First-principles data

According to r2SCAN, an O atom (neighbours In at 2.01 Å (which has 5 O), In at 2.02 Å (6 O), In at 2.08 Å (6 O); 2.73 Å from the defect) at interstitial H (charge -1; as H on metal; nearest metals In at 1.9 Å, In at 1.9 Å, In at 3.1 Å, In at 3.3 Å and Zn at 3.4 Å) in amorphous In-Zn oxide (In:Zn = 5:1) (remark: not checked against measurements; a learned potential made the glass; usually not the lowest form at this charge; without the cell's charged background, about 0.2 eV higher per unit of positive charge; with the core hole its sign may differ) has an O 1s binding energy shift in the initial-state approximation, relative to the O mean in the pristine film of -0.83 eV and an O 1s binding energy shift without final-state effects, relative to the same atom in the absence of the defect of -0.41 eV. At the r2SCAN level, an O atom (bonded to 1 In and 2 Ga; 3.42 Å from the defect) at an O vacancy holding one H (charge +1; as H on metal; the missing O was bonded to 1 In, 2 Ga and 1 Zn; nearest metals Ga at 1.8 Å, Zn at 2.2 Å, In at 2.4 Å, Ga at 3.1 Å and Zn at 3.5 Å) in amorphous In-Ga-Zn-O (In:Ga:Zn = 2:3:1) (remark: not checked against measurements; a learned potential made the glass; includes a lasting rearrangement of the glass; without the cell's charged background, about 0.2 eV higher per unit of positive charge; with the core hole its sign may differ) shows an O 1s binding energy shift in the initial-state approximation, relative to the O mean in the pristine film of 0.20 eV and an O 1s binding energy shift without final-state effects, relative to the same atom in the absence of the defect of -0.07 eV. According to r2SCAN, an O atom (bonded to 4 Zn; 3.23 Å from the defect) at an O vacancy with one H 2.3 Å away (charge -1; as H on metal; the missing O was bonded to 1 Ga and 3 Zn; the metals nearest to the vacant site are Zn at 1.3 Å, Ga at 1.5 Å, Zn at 2.0 Å, Zn at 2.4 Å and Zn at 3.5 Å) in amorphous gallium zinc oxide with an atomic Ga:Zn ratio of 1:5 (remark: not checked against measurements; a learned potential made the glass; metals trap two of the electrons, and in HSE06 such forms are almost never as stable as charge +1; without the cell's charged background, about 0.2 eV higher per unit of positive charge; with the core hole its sign may differ) has an O 1s binding energy shift in the initial-state approximation, relative to the O mean in the pristine film of 0.14 eV and an O 1s binding energy shift without final-state effects, relative to the same atom in the absence of the defect of 0.03 eV. At the r2SCAN level, an O atom (bonded to 3 Ga; 2.73 Å from the defect) at an O vacancy (charge 0; the missing O was bonded to 2 Ga and 1 Zn; nearest metals Ga at 1.6 Å, Ga at 1.7 Å, Zn at 2.6 Å, Ga at 3.0 Å and Ga at 3.3 Å) in amorphous gallium zinc oxide with an atomic Ga:Zn ratio of 5:1 (remark: not checked against measurements; a learned potential made the glass; with the core hole its sign may differ) shows an O 1s binding energy shift in the initial-state approximation, relative to the O mean in the pristine film of 0.40 eV and an O 1s binding energy shift without final-state effects, relative to the same atom in the absence of the defect of 0.00 eV. At the r2SCAN level, an O atom (bonded to 2 In and 2 Ga; 3.67 Å from the defect) at interstitial H (charge -1; as H on metal; nearest metals In at 1.8 Å, In at 2.1 Å, In at 2.3 Å, In at 2.8 Å and In at 3.5 Å) in amorphous indium gallium oxide with an atomic In:Ga ratio of 3:1 (remark: not checked against measurements; a learned potential made the glass; usually not the lowest form at this charge; without the cell's charged background, about 0.2 eV higher per unit of positive charge; with the core hole its sign may differ) shows an O 1s binding energy shift in the initial-state approximation, relative to the O mean in the pristine film of 0.14 eV and an O 1s binding energy shift without final-state effects, relative to the same atom in the absence of the defect of -0.07 eV. At the r2SCAN level, an O atom (bonded to 3 In and 1 Ga; 2.83 Å from the defect) at an O vacancy holding one H (charge +1; as H on metal; the missing O was bonded to 1 In and 2 Ga; nearest metals Ga at 2.0 Å, In at 2.1 Å, Ga at 3.0 Å, Ga at 3.1 Å and Ga at 3.6 Å) in amorphous indium gallium oxide with an atomic In:Ga ratio of 1:5 (remark: not checked against measurements; a learned potential made the glass; without the cell's charged background, about 0.2 eV higher per unit of positive charge; with the core hole its sign may differ) shows an O 1s binding energy shift in the initial-state approximation, relative to the O mean in the pristine film of 0.93 eV and an O 1s binding energy shift without final-state effects, relative to the same atom in the absence of the defect of -0.01 eV. At the r2SCAN level, an O atom (bonded to 3 In; 3.32 Å from the defect) at an O vacancy (charge 0; the missing O was bonded to 1 In and 2 Ga; nearest metals In at 1.5 Å, Ga at 1.9 Å, In at 3.2 Å, Ga at 3.2 Å and Ga at 3.4 Å) in amorphous indium gallium oxide with an atomic In:Ga ratio of 2:1 (remark: not checked against measurements; a learned potential made the glass; includes a lasting rearrangement of the glass; with the core hole its sign may differ) shows an O 1s binding energy shift in the initial-state approximation, relative to the O mean in the pristine film of -0.19 eV and an O 1s binding energy shift without final-state effects, relative to the same atom in the absence of the defect of -0.08 eV. At the r2SCAN level, an O atom (bonded to 1 In and 3 Zn; 3.62 Å from the defect) at an O vacancy holding two H (charge 0; as two H on metals; the missing O was bonded to 3 In and 1 Zn; nearest metals In at 2.0 Å, Zn at 2.3 Å, In at 2.5 Å, In at 2.5 Å and Zn at 2.6 Å) in amorphous In-Ga-Zn oxide (In:Ga:Zn = 2:1:3) (remark: not checked against measurements; a learned potential made the glass; with the core hole its sign may differ) shows an O 1s binding energy shift in the initial-state approximation, relative to the O mean in the pristine film of -0.69 eV and an O 1s binding energy shift without final-state effects, relative to the same atom in the absence of the defect of -0.03 eV. According to r2SCAN, an O atom (bonded to 2 In and 1 Zn; 2.82 Å from the defect) at an O vacancy (charge 0; the missing O was bonded to 1 In, 1 Ga and 1 Zn; nearest metals Zn at 1.5 Å, Ga at 1.7 Å, In at 2.5 Å, In at 3.1 Å and Ga at 3.4 Å) in amorphous In-Ga-Zn-O (In:Ga:Zn = 3:2:1) (remark: not checked against measurements; a learned potential made the glass; with the core hole its sign may differ) has an O 1s binding energy shift in the initial-state approximation, relative to the O mean in the pristine film of -0.10 eV and an O 1s binding energy shift without final-state effects, relative to the same atom in the absence of the defect of 0.09 eV. At the r2SCAN level, an O atom (bonded to 2 Ga and 1 Zn; 2.85 Å from the defect) at interstitial H (charge -1; as H on metal; nearest metals Ga at 1.5 Å, Zn at 2.3 Å, Ga at 3.1 Å, Ga at 3.2 Å and Ga at 3.2 Å) in amorphous In-Ga-Zn-O (In:Ga:Zn = 1:2:1) (remark: not checked against measurements; a learned potential made the glass; usually not the lowest form at this charge; without the cell's charged background, about 0.2 eV higher per unit of positive charge; with the core hole its sign may differ) shows an O 1s binding energy shift in the initial-state approximation, relative to the O mean in the pristine film of -0.14 eV and an O 1s binding energy shift without final-state effects, relative to the same atom in the absence of the defect of 0.20 eV. According to r2SCAN, an O atom (bonded to 2 In and 1 Ga; 2.63 Å from the defect) at interstitial H (charge +1; as a hydroxyl; nearest metals Zn at 2.5 Å, Zn at 2.6 Å, In at 2.8 Å, In at 2.8 Å and In at 3.2 Å) in amorphous In-Ga-Zn-O (In:Ga:Zn = 2:1:2) (remark: not checked against measurements; a learned potential made the glass; includes a lasting rearrangement of the glass; without the cell's charged background, about 0.2 eV higher per unit of positive charge; with the core hole its sign may differ) has an O 1s binding energy shift in the initial-state approximation, relative to the O mean in the pristine film of 0.10 eV and an O 1s binding energy shift without final-state effects, relative to the same atom in the absence of the defect of 0.03 eV. According to r2SCAN, an O atom (bonded to 1 Ga and 2 Zn; 3.44 Å from the defect) at an O vacancy with one H 3.9 Å away (charge -1; as H on metal; the missing O was bonded to 4 Zn; the metals nearest to the vacant site are Zn at 1.6 Å, Zn at 1.8 Å, Zn at 1.9 Å, Zn at 2.1 Å and Zn at 2.9 Å) in amorphous gallium zinc oxide with an atomic Ga:Zn ratio of 1:2 (remark: not checked against measurements; a learned potential made the glass; it may ionize in a larger cell; metals trap two of the electrons, and in HSE06 such forms are almost never as stable as charge +1; without the cell's charged background, about 0.2 eV higher per unit of positive charge; with the core hole its sign may differ) has an O 1s binding energy shift in the initial-state approximation, relative to the O mean in the pristine film of -0.66 eV and an O 1s binding energy shift without final-state effects, relative to the same atom in the absence of the defect of -0.19 eV.